{"compound": "Mg4Pt5Sb4", "space_group": "R3m", "method": "r²SCAN", "width of hyperbolic range [eV]": 0.00, "mean interband ε2 from 800 to 2500 nm": 32}
{"compound": "V2Co9Ga", "space_group": "P4/mmm", "method": "r²SCAN", "width of hyperbolic range [eV]": 0.00, "mean interband ε2 from 800 to 2500 nm": 57}
{"compound": "YMg6Ag2", "space_group": "P4/mmm", "method": "r²SCAN", "width of hyperbolic range [eV]": 0.00, "mean interband ε2 from 800 to 2500 nm": 35}
{"compound": "Mg4Ni2Sn5", "space_group": "P2/m", "method": "r²SCAN", "width of hyperbolic range [eV]": 0.00, "mean interband ε2 from 800 to 2500 nm": 57}